{"formula": "Hf2ZrS5Se", "sg": "Cm", "case": "sheet, 1 layer", "xc": "PBE+D3(BJ)", "ΔHf [eV/atom]": -1.53}
{"formula": "MnFePtNi5", "sg": "P4/mmm", "xc": "MACE-MPA-0 (machine-learned potential)", "ΔHf [eV/atom]": -0.14}
{"formula": "AlGaS3", "sg": "R3c", "xc": "PW91", "ΔHf [eV/atom]": -0.78}
{"formula": "WMoGeSi3", "sg": "P4mm", "xc": "PBE", "remark": "doubtful: it includes the strain energy of another functional's geometry", "ΔHf [eV/atom]": -0.25}
{"formula": "Cd4Zn2SeSTe4", "sg": "C2", "xc": "PET-OMAD-S (machine-learned potential)", "ΔHf [eV/atom]": -0.44}
{"formula": "TaNb3Si4C8", "sg": "I-4m2", "xc": "PET-OMat-S (machine-learned potential)", "ΔHf [eV/atom]": 0.19}
{"formula": "Hf4C3N", "sg": "R-3m", "xc": "LDA", "remark": "doubtful: it includes the strain energy of another functional's geometry", "ΔHf [eV/atom]": -1.31}
{"formula": "Si12C10SnGe", "sg": "Amm2", "xc": "SCAN", "remark": "doubtful: it includes the strain energy of another functional's geometry", "ΔHf [eV/atom]": 0.00}
{"formula": "HfTiGe2Te8", "sg": "Cm", "case": "sheet, 1 layer", "xc": "rVV10", "ΔHf [eV/atom]": -0.26}
{"formula": "Si3C2Ge", "sg": "C222_1", "xc": "PW91", "remark": "doubtful: it includes the strain energy of another functional's geometry", "ΔHf [eV/atom]": 0.17}
{"formula": "Si2GeN4", "sg": "P2_1/m", "xc": "r2SCAN", "ΔHf [eV/atom]": -0.90}
{"formula": "SnPbGe2", "sg": "R3m", "xc": "LDA", "ΔHf [eV/atom]": 0.13}
{"formula": "InGa4PAs4", "sg": "Cm", "xc": "PBEsol+D3", "remark": "doubtful: it includes the strain energy of another functional's geometry", "ΔHf [eV/atom]": -0.30}
{"formula": "La3Y3TaNbO14", "sg": "P1", "xc": "PBEsol", "ΔHf [eV/atom]": -3.48}
{"formula": "V2Pt5NiSi8", "sg": "Pm", "xc": "revTPSS", "remark": "doubtful: it includes the strain energy of another functional's geometry", "ΔHf [eV/atom]": -0.57}
{"formula": "YZrCo6B4", "sg": "P6/mmm", "xc": "MACE-MPA-0 (machine-learned potential)", "ΔHf [eV/atom]": -0.51}
{"formula": "In5GaSe6", "sg": "Cm", "case": "sheet, 1 layer", "xc": "PBE+D3(BJ)", "ΔHf [eV/atom]": -0.42}
{"formula": "Ga3Al2As4Sb", "sg": "Imm2", "xc": "PET-OMAD-S (machine-learned potential)", "ΔHf [eV/atom]": -0.29}
{"formula": "CoCuAl2", "sg": "P4/mmm", "xc": "PBEsol", "ΔHf [eV/atom]": -0.41}
{"formula": "hexagonal gadolinium sesquioxide", "sg": "P-3m1", "xc": "SevenNet-0 (machine-learned potential)", "ΔHf [eV/atom]": -3.47, "experimental value": "Gd2O3 (Ia-3): formation enthalpy = -1819.6 kJ/mol, or -3.7718 eV/atom (298.15 K)"}
{"formula": "AuZr2", "sg": "I4/mmm", "xc": "LDA", "ΔHf [eV/atom]": -0.44}
{"formula": "WMoTe2Se2", "case": "sheet", "xc": "PBEsol", "ΔHf [eV/atom]": -0.39}
{"formula": "hafnium zirconate", "sg": "P2_1/c", "xc": "SevenNet-0+D3(BJ) (machine-learned potential)", "ΔHf [eV/atom]": -3.50}
{"formula": "KPbP", "sg": "Imma", "xc": "PET-OMat-S (machine-learned potential)", "ΔHf [eV/atom]": -0.02}
{"formula": "PbSi2Ge3", "sg": "Imm2", "xc": "PBE", "remark": "doubtful: it includes the strain energy of another functional's geometry", "ΔHf [eV/atom]": 0.16}
{"formula": "zinc orthosilicate", "sg": "Pbam", "xc": "r2SCAN", "ΔHf [eV/atom]": -2.09, "experimental value": "Zn2SiO4 (willemite, R-3): formation enthalpy = -2.428 eV/atom (298 K)"}
{"formula": "monoclinic zirconium(IV) oxide", "sg": "P2_1/c", "xc": "PBE", "remark": "doubtful: it includes the strain energy of another functional's geometry", "ΔHf [eV/atom]": -3.45, "experimental value": "formation enthalpy = -1097.5 kJ/mol (baddeleyite, 298 K)"}
{"formula": "TiSnSe4", "sg": "P2/m", "case": "2D form, 1-layer", "xc": "LDA", "ΔHf [eV/atom]": -0.63}
{"formula": "WMoO6", "sg": "Pc", "xc": "PBE", "ΔHf [eV/atom]": -2.05}
{"formula": "Sc3AlInN5", "sg": "P2/m", "xc": "PET-MAD-S 1.6 (machine-learned potential)", "ΔHf [eV/atom]": -1.55}
{"formula": "GaAl4As5", "sg": "I-4", "xc": "LDA", "remark": "doubtful: it includes the strain energy of another functional's geometry", "ΔHf [eV/atom]": -0.43}
{"formula": "Si2N2O", "sg": "Cmc21", "xc": "PBEsol", "ΔHf [eV/atom]": -1.73, "experimental value": "formation enthalpy = -887.5 kJ/mol, or -1.84 eV/atom (sinoite, 298.15 K)"}